DFT results

compound; space group; method; remark; result
monoclinic Ag2ZnSnS3Te; #8; HSE06; doubtful; hole eff. mass (directional harmonic avg.) 0.381 m_0
MgVI4; R-3m; PBEsol; doubtful: it includes the strain energy of another functional's geometry; formation energy -0.98 eV per atom